First-principles data

compound, case, method, remark, result
"Cl-modified a-HfO2 (O → 2 Cl, 0.8 per nm²), initially bare", "recoil ejection of HfCl from the surface, kick along the outward normal to the group HfCl as a whole with ligands that it shared with its neighbours, which has 5 Hf-O and 1 Cl-Hf bonds to the surface and whose Hf lies 1.50 Å below the highest atom, 1.19 nm² cell at 0 K, one trajectory after a recoil of 20.46 eV", r2SCAN molecular dynamics, a learned potential made the glass, potential energy change at 13.7 fs 1.91 eV; potential energy change at 25.08 fs 3.62 eV; potential energy change at 39.47 fs 5.70 eV; potential energy change at 53.89 fs 7.01 eV; potential energy change at 69.73 fs 8.60 eV; potential energy change at 89.2 fs 9.98 eV
Si(100)-(2×1) with Cl-saturated dimers (1 Cl on each dimer Si), "one impact of a neutral 25 eV Xe atom, incident along the normal, aimed at a point 0.1 Å from the highest Si atom, on a line that passes 0.75 Å from Cl 1.9 Å above the top and 0.10 Å from Si at the top, slab at 0 K, depths below the host's highest atom, negative above it", r2SCAN molecular dynamics, "one trajectory, not a mean", potential energy change at 63.2 fs 2.90 eV; potential energy change at 81.3 fs 5.20 eV; potential energy change at 201.2 fs 18.14 eV; potential energy change at 363.2 fs 13.72 eV; potential energy change at 459.2 fs 11.16 eV; potential energy change at 579.2 fs 9.35 eV